Computed values

We ran DFT-r2SCAN on GaAl5SbAs5 in P3m1 (-1.5% biaxial strain in the (0001) plane) and found that its volume is 23.3 Å³ per atom.
When BaAl2Ge2O8 in P-3 is calculated with WC (remark: doubtful: it includes the strain energy of another functional's geometry), the E_f is -2.45 eV atom⁻¹.
We ran DFT (LDA) on PtI2Br2 in P2/m and found that its E_f is -0.63 eV atom⁻¹.
We ran DFT-r2SCAN on TiAgZnSn in P4mm and found that its ρλ figure of merit for basal-plane transport is 12.76 10⁻¹⁶ Ω m² and its c-axis resistivity–mean free path product is 51.65 10⁻¹⁶ Ω m².
When GaAlP2 in Pmn21 is calculated with DFT-r2SCAN, the lowest ω_opt(Γ) (< 0 if imaginary) is 89.32 cm-1, the lattice thermal conductivity at 300 K, averaged over x, y and z is 47.21 W/(m·K) and the mean κ_lat of the monoisotopic crystal at T = 300 K is 48.31 W/(m·K).
We ran DFT (LDA) on Ti4SnPN2 in P-6m2 and found that its DOS near E_F (about ±0.2 eV) is 0.549 states/eV per atom.
When gamma-MoC in P-6m2 (+3% biaxial strain in the (10-10) plane) is calculated with DFT-HSE06 (remark: without LO-TO splitting), the top zone-centre optical mode is 590 cm-1.
When CsRbThSnS4 in P2/m is calculated with DFT-PBEsol, the lowest ω_opt(Γ) (< 0 if imaginary) is 38.40 cm-1, the mean electronic dielectric constant ε_∞ is 6.068 and the polarization-averaged long-wavelength refractive index is 2.463.
When Cs3KLi2P2 in Pm (+1.12% shear strain between [001] and [010]) is calculated with DFT-r2SCAN, the ε(0) is 14.7.
When MgNiO2 in I4_1/amd (-1% biaxial strain in the (001) plane) is calculated with DFT-PBEsol (remark: not the ground state), the volume is 9.0 Å³ per atom.
We ran MACE-MPA-0 (machine-learned potential) on W5Ru3 in P4/mmm and found that its lowest ω_opt(Γ) (< 0 if imaginary) is 47.36 cm-1.
When BaMgB2O5 in C2 (+1% biaxial strain in the (100) plane, other dimensions held) is calculated with DFT-HSE06, the computed minimum vertical band gap is 6.362 eV, the E_strained − E_unstrained is 1.110 meV per atom and the ⟨σ_∥⟩ (tension positive) is 1.313 GPa.
When V3Au5 in Amm2 is calculated with PET-OMat-S (machine-learned potential), the Hill shear modulus is 43.50 GPa, the isotropic Young's modulus in the Voigt–Reuss–Hill (VRH) scheme is 117.4 GPa, the Poisson's ratio (Voigt–Reuss–Hill average) is 0.349, the v_L (polycrystal) is 3.646 km s⁻¹, the transverse elastic wave velocity in the polycrystal is 1.756 km s⁻¹ and the θ_D^el is 229.7 K.
We ran DFT-HSE06 on InAl3P2Sb2 in Cm (+2% biaxial strain in the (001) plane) (remark: without LO-TO splitting) and found that its top zone-centre optical mode is 411 cm-1.
When Fr2Rb3KH6 in Cm is calculated with DFT-PBEsol, the ε(0) is 9.9.
When BaZrP2 in R-3m is calculated with OFR2, the computed band-gap energy is 0.00 eV.